First-principles data

* bare NiAl(110), surface Ni atom (bonded to 6 Al and 4 Ni, and to Ga of the adsorbate; 0.2 Å below the adsorbate-free surface's top heavy atom) beside intact adsorbed GaEt3, coverage 1.08 per nm²: PBEsol ΔSCF on r2SCAN+rVV10 geometries (remark: its lab check passed, but had no case like this; at best metastable, as a reacted form is lower) nickel 2p3/2 electron binding energy below the Fermi level after calibration against a single experimental peak 852.84 eV, E_B(Ni 2p3/2) − E_B(substrate Ni 2p3/2) -0.04 eV
* amorphous In-Zn mixed oxide with a molar In-to-Zn ratio of 1:3, O atom (bonded to 3 In and 1 Zn; 3.97 Å from the defect) at interstitial H (charge -1; as H on metal; nearest metals Zn at 1.6 Å, Zn at 1.7 Å, In at 2.7 Å, Zn at 2.7 Å and In at 2.8 Å): HSE06 on r2SCAN geometries (remark: such values missed their lab check; a learned potential made the glass; usually not the lowest form at this charge) ¹⁷O quadrupole coupling constant (C_Q) 3.98 MHz
* lanthanum- and cerium-doped Pca2_1 ZrO2 with the two dopants on 6.25% and 3.12% of the cation sites respectively and 1.56% of the O sites vacant for charge compensation, relaxed lattice parameters and positions (zero stress), one Zr29La2CeO63 SQS, no configurational averaging: DFT-HSE06 (remark: not checked against measurements) bulk modulus K (VRH) 192 GPa, shear modulus (Voigt–Reuss–Hill average) 93 GPa
* W(110) (clean surface), reaction HfCl4 → HfCl3* + Cl* at a full inhibitor layer of pyridine (bound by pyridine → C5H4N* + ½ H2; 4.7 per nm²), less one molecule per cell,, supercell area of 1.48 nm²: r2SCAN+rVV10 (remark: the inhibitors move aside, over an unknown barrier) Hf–Cl distance of the forming or breaking bond in the activated complex 3.40 Å, Cl–W distance of the forming or breaking bond in the activated complex 2.43 Å
* gas-phase dissociation SnCl2(NMe3)⁺ → SnCl2 + NMe3⁺: ωB97M-V//ωB97X-D3(BJ) (remark: not checked against measurements) ΔE_diss(0 K) 0.54 eV
* the reaction Ir(C2H4)2(Cp)* → Ir(cyclo[CCHCHCHCH])(C2H4)2* + H* on Si-terminated IrSi(011) (axes b < a < c): optB88-vdW//rev-vdW-DF2 (remark: this method puts whole depositions too far uphill; an adsorbed state has a lower form, perhaps behind a barrier) energy of reaction with all species adsorbed separately -1.28 eV
* the reaction CH3CH2CH2CH3* → CH3CH2CH2CH2* + H* on Ru(0001): r2SCAN+rVV10//rev-vdW-DF2 (remark: the same calculation in rev-vdW-DF2 missed its lab check) forward barrier E_a,fwd, referenced to the adsorbed reactant 0.63 eV, transition-state level on the energy profile, with the gas-phase reactant as zero -0.07 eV
* *Al(CH3CH(CH2)CH3)3I → *Al(CH3CH(CH2)CH3)2I + *CH3CH(CH2)CH3 on Al3Ti(110) (Al-terminated): rev-vdW-DF2 (remark: this method puts whole depositions too far uphill) energy of reaction with all species adsorbed separately -0.33 eV
* LaRu4Sb12 (Im-3), r2SCAN structure: DFT-HSE06 average Fermi velocity 2.99 ×10⁵ m/s
* bare Si(100), with buckled dimers (p(2×2)), C atom (in C2H6N; bonded to 3 H and N; one of 2 alike) of reacted SiH3(NMe2) (split into SiH3 (on Si) and C2H6N (on Si)), coverage 0.85 per nm²: HSE06 ΔSCF on r2SCAN+rVV10 geometries (remark: its lab check passed, but had no case like this; other products may be lower) C 1s core ionization energy (relative to the vacuum level of the surface with no adsorbate, calibrated using one experimental peak) 290.53 eV
* gas-phase ion-pair formation e⁻ + Si(allyl)H3 → SiH3⁻ + allyl⁺ + e⁻: PBE0-D3(BJ)//ωB97X-D3(BJ) (remark: not checked against measurements) thermodynamic threshold energy at 0 K 9.75 eV
* 3C-SiC, Nb_C defect, off-centre Nb configuration, q = +1, n_def = 1 × 10^20 cm^-3, phonon–electron scattering omitted: PBEsol (partly with r2SCAN force constants) + T-matrix and Boltzmann transport (remark: the same calculation in r2SCAN missed its lab check on dopants that give free carriers; the defect's scattering is probably a little low; may not be converged in the phonon mesh; from a small supercell, whose images affect the defect strongly) κ_L (300 K, defect IFC perturbation only) 197 W/m·K
* Sb_Sn in free-standing monolayer 1T-SnSe2: r2SCAN+rVV10 (remark: not checked against measurements) q = 0 formation energy w.r.t. solid Sb and α-Sn 0.92 eV
* amorphous In-Ga-Zn-O (In:Ga:Zn = 2:1:2), In atom (with a share of the trapped electrons; neighbours O at 2.02, 2.08, 2.13 and 2.44 Å; nearest metal Zn at 2.72 Å; 2.02 Å from the defect) at an O vacancy (charge 0; the missing O was bonded to 1 In and 3 Zn; nearest metals Zn at 1.5 Å, Zn at 1.6 Å, In at 2.0 Å, Zn at 3.1 Å and Ga at 3.6 Å): LAK on r2SCAN geometries (remark: such values missed their lab check, which had only other elements; a learned potential made the glass; the sign means little, as η is near 1) ¹¹⁵In quadrupolar coupling constant C_Q 187 MHz, η_Q 0.96
* amorphous In-Ga-Zn-O (In:Ga:Zn = 3:1:2), O atom (neighbours Ga at 1.85 Å (which has 4 O), In at 2.03 Å (5 O), In at 2.08 Å (5 O); 3.81 Å from the defect) at interstitial H (charge -1; as H on metal; nearest metals Zn at 1.7 Å, In at 1.9 Å, Ga at 2.4 Å, Zn at 3.2 Å and In at 3.3 Å): DFT-r2SCAN (remark: such values missed their lab check; a learned potential made the glass; usually not the lowest form at this charge) ¹⁷O quadrupole coupling constant (C_Q) 4.19 MHz, η_Q 0.41
* amorphous In-Ga-Zn oxide (In:Ga:Zn = 1:3:2), O atom (bonded to 1 In and 2 Ga; 3.64 Å from the defect) at an O vacancy holding one H (charge -1; as H on metal; the missing O was bonded to 3 Ga; nearest metals Ga at 1.6 Å, Ga at 1.8 Å, Ga at 2.1 Å, Ga at 3.4 Å and Ga at 3.6 Å): DFT-r2SCAN (remark: not checked against measurements; a learned potential made the glass; metals trap two of the electrons, and in HSE06 such forms are almost never as stable as charge +1; without the cell's charged background, about 0.2 eV higher per unit of positive charge; with the core hole its sign may differ) initial-state O 1s binding energy relative to the average for oxygen in the defect-free film -0.35 eV, change in the atom's initial-state O 1s binding energy on introducing the defect -0.18 eV
* Xe–Hf pair (neutral atoms, isolated), lowest electronic state found, relative to the separated-atom limit: scalar-relativistic ωB97M-V (remark: not checked against measurements; lacks spin-orbit coupling, which matters here) two-body interaction energy at 1.2 Å separation 139.6 eV, two-body interaction energy at 1.3 Å separation 97.12 eV, two-body interaction energy at 1.4 Å separation 67.74 eV, two-body interaction energy at 1.5 Å separation 47.16 eV, two-body interaction energy at 1.6 Å separation 33.13 eV, two-body interaction energy at 1.8 Å separation 16.60 eV
* regular Si-O bond near the interface of Al2O3 on Si(001), 0.0 Å into the Si from interface 1, the upper (001) face of Si against Al2O3, total charge 0, reaction: Si-O + H2 → Si-H + H-O: RPBE (remark: one path at one site in one model; not checked against measurements) forward activation energy 2.28 eV, backward barrier 0.42 eV, reaction energy, ΔE 1.86 eV
* MoN(CO)2* dissociation to MoN(CO)* + CO* on β-Mo2N(001) (Mo/N termination): RPBE//rev-vdW-DF2 (remark: the barrier may be far too high, as the path may not begin at the reactant's lowest pose; the saddle is mainly another motion than the bond's breaking) forward barrier E_a,fwd, referenced to the adsorbed reactant 0.96 eV
* clean, distorted cubic TaN(100) surface, Cl atom (bonded to Ta of the surface) of reacted SiHCl3 (split into Cl2HSi (on Ta) and Cl (on Ta)), surface coverage 0.65 nm⁻²: RPBE ΔSCF on r2SCAN+rVV10 geometries (remark: its lab check passed, but had no case like this; the thin slab distorts; the surface is metastable, as it has a lower form; the slab is probably too thin, so it may be 0.4 eV off; other products may be lower) chlorine 2p3/2 electron binding energy below the Fermi level after calibration against a single experimental peak 198.50 eV
* NaLuPd6O8 (Pm-3), r2SCAN structure: DFT-PBEsol (remark: it has a gap, or nearly one, in some functional, so may be no metal) ballistic conductance per unit area across the (001) plane 0.0949 ×10¹⁵ S/m², ballistic conductance per unit area across the (110) plane 0.101 ×10¹⁵ S/m², ballistic conductance per unit area across the (111) plane 0.102 ×10¹⁵ S/m²
* fluorinated bixbyite Y2O3(111), with 3.1 F per nm², ligand transfer F* + SiCl2(CH3)2 → Cl* + SiFCl(CH3)2, which hands Cl to a top Y atom (originally bonded to 3 O and 3 F), 1.94 nm² cell: r2SCAN+rVV10 new Cl–Y bond length in the product 2.78 Å
* Hf3Cu4Si4 (Immm, orthorhombic), structure optimized with r2SCAN, axes chosen so that c > b > a: LAK ballistic conductance per unit area across the (111) plane 0.410 ×10¹⁵ S/m²
* CH3CCH(a) → CH2CCH(a) + H(a) on the Si-terminated (111) face of CoSi2: optB88-vdW//rev-vdW-DF2 (remark: not checked against measurements) energy of reaction with all species adsorbed separately 0.66 eV
* amorphous In-Ga-Zn-O (In:Ga:Zn = 1:1:4), O atom (bonded to 1 In, 1 Ga and 2 Zn; 2.87 Å from the defect) at interstitial H (charge -1; as H on metal; nearest metals Ga at 1.5 Å, Ga at 2.3 Å, Zn at 2.5 Å, Zn at 3.0 Å and Ga at 3.1 Å): DFT-r2SCAN (remark: such values missed their lab check; a learned potential made the glass; usually not the lowest form at this charge; the sign means little, as η is near 1) ¹⁷O quadrupole coupling constant (C_Q) -2.01 MHz, η_Q 0.90
* gaseous CoCl2(C2H4): PBE0-D3(BJ) molecular dipole moment 4.79 D, highest occupied molecular orbital eigenvalue, ε_HOMO -7.96 eV, calculated ε_LUMO − ε_HOMO 4.89 eV, ZPE 145.8 kJ mol⁻¹, S⦵(298 K) 393 J/(mol K), strongest infrared absorption peak, harmonic wavenumber 469 cm^-1
* (01-12) face of α-AlF3 after addition of one AlF3 formula unit, reaction Al(acac)* + F* + Sn(acac)2(g) → Al(acac)2* + SnF(acac)(g) at the added Al atom (originally bonded to 5 F), cell area 1.92 nm²: ωB97M-V//r2SCAN+rVV10 (remark: not checked against measurements; a state may be metastable) reaction energy of ligand uptake -0.79 eV
* Al4Ca (I4/mmm): DFT-HSE06 (remark: not checked against measurements) Fermi surface area (both spin channels included) 15.9 Å⁻², average Fermi velocity 9.50 ×10⁵ m/s, density of states at the Fermi level 0.247 states/(eV atom)
* a parallel bilayer of WS2 in AbA BcB stacking, under a vertical pressure of 2 GPa, sites lettered from the bottom, anions in capitals: optB86b-vdW (remark: not checked against measurements) valence band maximum with respect to the top-surface vacuum level -5.422 eV, conduction band edge with respect to the vacuum level above the slab -4.123 eV
* amorphous WO3 with 4.1 OH per nm² (a model of tungsten's native oxide), carrying the product of O-H* + MoO2Cl2 → O-MoO2Cl* + HCl, reaction MoO2Cl* + H2 → MoHO2* + HCl, 1.46 nm² slab cell, gas phase at 10 Pa: transition-state theory on optB88-vdW//r2SCAN+rVV10 (remark: not checked against measurements; one patch of a glass that a learned potential made; the precursor's own reaction is doubtful) E_a for desorption of the gaseous product (Arrhenius, 250 °C) 0.23 eV, log10 of the desorption rate constant of the gaseous product in s⁻¹ at 250 °C 12.2
* amorphous SiO2 with 4.1 OH/nm², reaction [C5H9O2]* + Ru(tmm)(CO)3 → [C5H9O2]Ru(tmm)(CO)2* + CO (Ru(tmm)(CO)3 = tricarbonyl(trimethylenemethane)ruthenium) at a full inhibitor layer of pivalic acid (bound by tBuCOOH + OH* → C5H9O2* + H2O; 2.8 per nm²), 1.45 nm² slab cell, gas phase at 10 Pa: transition-state theory on ωB97M-V//r2SCAN+rVV10 (remark: not checked against measurements; an unconfirmed saddle; one patch of a glass that a learned potential made; the slab has a lower form; with estimated vibrations) log10(net TOF / s⁻¹) at 150 °C, without competing reactions -17.3, log10(net TOF / s⁻¹) at 250 °C, without competing reactions -14.3, log10(net TOF / s⁻¹) at 350 °C, without competing reactions -12.3
* aqueous TaO(OH)2-OTaO(OH)2 + HCl reaction (Ta–O cleavage, Ta2O5 cluster model), explicit solvation by 3 extra waters, 1 molar etchant in preassociated form, bond from metal to entering group formed first: r2SCAN-D4/SMD//B3LYP-D4 (remark: this method missed its lab check; rough, as its top isn't a saddle; the metal has fewer neighbors than in many solids, so may react far more easily than its film; the metal may hold too few waters; ωB97M-V's barriers on metals are below measured ones; forms with a further bridge, which can be much lower, were left out) overall free-energy barrier ΔG‡ (25 °C, largest climb from the reactants or any earlier minimum) 37.4 kJ mol⁻¹, per-bond log10 TST rate (rate in s⁻¹) for 1 M preassociated etchant at T = 25 °C 6.2